Calculated properties

At the r²SCAN + Boltzmann transport level, the bare, flat (110) face of bcc molybdenum (lateral cell area of 112 Å²) (remark: this method missed its lab check) shows a non-specularity 1 − p of electron scattering (0 if specular) of 0.106, a resistivity size-effect coefficient per surface, Δρ × t, thick-film limit, average over current directions of 1.12 μΩ cm nm, a surface-scattering contribution to the resistivity–thickness product per surface, thick-film limit, current along [001] of 1.35 μΩ cm nm, a surface-scattering contribution to the resistivity–thickness product per surface, thick-film limit, current along [1-10] of 0.88 μΩ cm nm, a 1 - p, unrelaxed (0 for a specular surface) of 0.112 and a Δρ·d per surface, thick-film limit, p = 0 of 10.54 μΩ cm nm.
According to rev-vdW-DF2, the band of the O-H stretch of hydrogen-bonded OH bonded to Si (one mode per cell) at the reacting site after the step O-H* + SiMe3(NMe2) → O-SiMe3* + HNMe2 on OH-terminated 4H-SiC(0001) (one OH per surface Si atom) (slab model with a cell area of 1.0 nm²) (remark: an idealized termination; the product may have lower forms) has an average interatomic distance in the bonds that stretch of 0.976 Å.
At the PBE0-D3(BJ)//ωB97X-D3(BJ) level, the gas-phase protolysis CuI + CH3OH → Cu(CH3O) + HI (remark: the same calculation in ωB97M-V missed its lab check on transition metals' reaction enthalpies) shows a 298 K reaction enthalpy of 176.4 kJ/mol.
At the B3LYP-D4/C-PCM level, the first transition state in the aqueous cleavage of the Si-O bond of Si(OSiH3)2(SiH3)-OSiH3 (a cluster model of silicon's native oxide) by OH⁻ (3 further explicit waters, etchant at 1 mol/L, associative path; at this point: Si-O forms) shows a Si–O distance to the leaving group of 1.640 Å, an imag. freq. (abs. value) of 68 cm-1, a length of the partially formed Si-O bond of 2.548 Å and an angle between the forming bond and the leaving-group bond of 81 deg.
According to HSE06, O vacancy in a-InGaZnO4 (O environment 3In + 1Zn, 4-site mean) (remark: a learned potential made the glass; not checked against measurements) has a lowest single-hop vacancy migration barrier, charge +2 of 0.92 eV.
According to LDA, perovskite-phase SrTiO3 with Ti and O vacancies (1 and 2, respectively, per 4 formula units) (lowest-energy config. found, stress = 0, SG Cm, pseudocubic a ≤ b ≤ c) (remark: the same calculation in PBEsol on the r2SCAN+rVV10 structure missed its lab check) has an electronic dielectric constant along a of 4.52, a high-frequency dielectric constant along b of 4.68 and a high-frequency relative permittivity parallel to the c axis of 4.69.
According to r2SCAN, Ti_Co at the Σ11 (113)[1-10] symmetric tilt grain boundary in CaF2-type CoSi2 (replacing Co at the most compressed boundary site, coverage of one solute atom per 0.94 nm²) (remark: not checked against measurements; the solute relaxes over 1 Å off that site) has an E_seg relative to a substitutional site in bulk CoSi2 (negative if bound) of 0.32 eV.
At the transition-state theory on r²SCAN+rVV10 level, the reaction O-H* + MoO2Cl2 → O-MoOCl2(OH)* on amorphous WO3 slab with a surface OH density of 4.1 per nm², modeling the native oxide on tungsten (1.46 nm² supercell, gas pressure 10 Pa) (remark: this method missed its lab check on sticking probabilities; one patch of a glass that a learned potential made; with estimated vibrations) shows a log10 A (s⁻¹), reaction from the adsorbed state, 250 °C of 12.1 and a log10 of the rate constant from the adsorbed state in s⁻¹ at 250 °C of 10.3.
According to binary-encounter-Bethe (BEB) theory on Hartree-Fock orbitals with an ωB97M-V threshold, gaseous SiBr(NMe2)3 (name: bromotris(dimethylamino)silane) (remark: not checked against measurements) has a Maxwellian EII rate coefficient at kT_e = 2 eV of 9.9e-16 m³/s, a Maxwellian EII rate coefficient at kT_e = 3 eV of 6.8e-15 m³/s, a Maxwellian EII rate coefficient at kT_e = 5 eV of 4.1e-14 m³/s and a Maxwellian EII rate coefficient at kT_e = 10 eV of 2.1e-13 m³/s.
According to a collision-limit estimate on PBE0-D3(BJ), the gas-phase reaction SiCl2(NH2)2 → SiCl(NH2)2 + Cl (remark: not checked against measurements) has an upper limit of log10 k∞ (k∞ in s⁻¹) at 200 °C of -34.4, an upper limit of log10 k∞ (k∞ in s⁻¹) at 300 °C of -25.3 and an upper limit of log10 k∞ (k∞ in s⁻¹) at 400 °C of -19.0.
At the r²SCAN + a Boltzmann size-effect model level, Li2AuIn in F-43m ((110) single crystal, transport along [1-10], fully diffuse surface scattering (p = 0)) (remark: not checked against measurements; its bulk resistivity comes from a calculation that missed its lab check) shows a 295 K resistivity of a square nanowire, 5 nm × 5 nm cross-section of 28.8 μΩ-cm, a 295 K resistivity of a square nanowire, 10 nm × 10 nm cross-section of 18.5 μΩ-cm and a 295 K resistivity of a square nanowire, 20 nm × 20 nm cross-section of 13.4 μΩ-cm.
At the r²SCAN+rVV10 on r²SCAN geometries level, Ru interstitial in hydrogenated amorphous silicon (a-Si:H, 10 at.% H) (net charge -1, Fermi energy at midgap, cell average over ground-state sites) (remark: not checked against measurements; a learned potential made the glass; an electronic state is unsure; the glass settled further in some cells) shows an insertion energy relative to bulk Ru of -0.73 eV and a formation energy with μ_Ru set to the energy of an isolated Ru atom of -7.40 eV.
According to r²SCAN+rVV10, planar-constrained hexagonal h-GaN with 33.3% of the cations replaced by Mg and 16.7% by Ta (relaxed lattice parameters and positions (zero stress), one Ga24Mg16Ta8N48 SQS, no configurational averaging) has an effective coordination number of N of 4.4 and a mean N bond length of 2.040 Å.
According to r2SCAN, vacant O site near the boundary between non-crystalline Al2O3 and non-crystalline InGa3Zn2O8 (2.8 Å from interface 2 in a-InGa3Zn2O8, coordinated by 3 Ga and 1 Zn) (remark: one site in one model; shallow levels aren't counted; a lower structure may be missing) has a q for E_VBM ≤ EF ≤ E_CBM in a-InGa3Zn2O8 of 2 e.
At the r²SCAN on HSE06 geometries level, antisite nitrogen on the aluminum sublattice (NAl) in 2H-AlN (charge -2, spin 1, about Cs symmetry, nucleus: Al with 4 N at 1.86 to 1.93 Å, 2.41 Å from the atom with the most spin, mean of 2 alike) shows an e²qQ/h of ²⁷Al of 8.27 MHz and a net unpaired spin inside the atomic Voronoi polyhedron of 0.030 electrons.
At the HSE06 on r²SCAN geometries level, a Ga atom (bonded to 5 O at 1.88 to 2.01 Å) (the 2nd highest in coupling of 3 such) in amorphous Ga2O3 (defect-free, quenched sample 3) (remark: such values missed their lab check; a learned potential made the glass) shows a nuclear quadrupole coupling constant C_Q of ⁷¹Ga of 16.4 MHz.
According to HSE06, a near-interface O vacancy with added NH, for a-SiO2 on a-InGaZnO4 (in the amorphous InGaZnO4, 6.4 Å away from interface 1) (remark: one site in one model; a nearby site is lower; a lower state of another sort isn't counted; a lower structure may be missing; the passivant doesn't stay bonded at the defect; includes a wider rearrangement of the stack; an unsure charge correction; not checked against measurements) has an Eb (positive if bound) relative to an isolated NH radical at fixed charge +2 of 2.54 eV, a binding energy of NH relative to the isolated radical (Fermi energy at the a-InGaZnO4 valence-band maximum, positive if favourable) of 6.01 eV and a NH binding energy referenced to the isolated radical (Fermi level at the center of the amorphous InGaZnO4 bandgap, positive if favorable) of 3.61 eV.
According to LAK on r²SCAN geometries, an O atom (bonded to 3 Ga at 1.86 to 1.93 Å) (the 2nd highest in coupling of 3 such) in amorphous GaZnO_x (Ga/Zn = 5/1) (quenched structure 1, no defects) (remark: such values missed their lab check; a learned potential made the glass) has a ¹⁷O quadrupolar coupling constant C_Q of 5.81 MHz.
According to CCSD(T)//ωB97X-D3(BJ), the gas-phase dissociative electron attachment e⁻ + SiH(vinyl) → Si(vinyl) + H⁻ (remark: not checked against measurements) has a thermochemical reaction threshold ΔE(0 K) of 2.51 eV.
According to transition-state theory on optB88-vdW//r²SCAN+rVV10, the reaction SiMe2(tBu)(NMe2) → SiMe2(tBu)* + NMe2* (with further changes of bonds; SiMe2(tBu)(NMe2) = (tert-butyl)(dimethylamino)dimethylsilane) on amorphous HfO2 with 6.7×10¹⁴ OH/cm² (1.19 nm² supercell, gas pressure 10 Pa) (remark: r2SCAN+rVV10 missed its lab check on sticking probabilities; a lower path may exist; one patch of a glass that a learned potential made; with estimated vibrations) has a log10 of the rate constant from the adsorbed state in s⁻¹ at 250 °C of -9.5.
At the HSE06 + Boltzmann transport with a constant mean free path level, CsK2 in P6_3/mmc (r2SCAN-optimized geometry) (remark: the same calculation in r2SCAN missed its lab check) shows a 295 K Hall concentration (unsigned, from the mean Hall coefficient) of 1.36 ×10²² cm⁻³ and a carrier Hall mobility normalised to a mean free path of 1 nm at 295 K of 1.23 cm²/Vs.
At the r²SCAN+rVV10 level, the reaction [C2H3O2]* + Mo(MeCp)(CO)2(NO) → [C2H3O2]Mo(MeCp)(CO)(NO)* + CO (Mo(MeCp)(CO)2(NO) = dicarbonyl(methylcyclopentadienyl)(nitrosyl)molybdenum) at a full inhibitor layer of acetic acid (bound by AcOH → C2H3O2* + ½ H2; 5.6 per nm²) on bare TiN(100) (1.78 nm² cell) (remark: an unconfirmed saddle; other bonds change too) shows an interatomic distance between the reacting molybdenum and oxygen atoms at the transition state of 2.17 Å and an interatomic distance between the reacting molybdenum and carbon atoms at the transition state of 2.58 Å.
At the r²SCAN+rVV10 level, Au adatom on a freestanding 1T-phase ZrSe2 monolayer (remark: not checked against measurements) shows a binding energy of the free neutral atom to the sheet (positive if bound) of 2.02 eV.
According to scalar-relativistic r²SCAN, a single gas-phase pair of neutral H and Zr atoms (state: lowest found, energy reference: free atoms) (remark: not checked against measurements; r2SCAN's free Zr atom has a configuration that isn't the lowest in CCSD(T)) has a two-body interaction energy at 0.4 Å separation of 196.8 eV, a two-body interaction energy at 0.45 Å separation of 147.7 eV, a two-body interaction energy at 0.5 Å separation of 111.5 eV, a two-body interaction energy at 0.6 Å separation of 64.85 eV, a two-body interaction energy at 0.7 Å separation of 38.82 eV and a two-body interaction energy at 0.8 Å separation of 23.69 eV.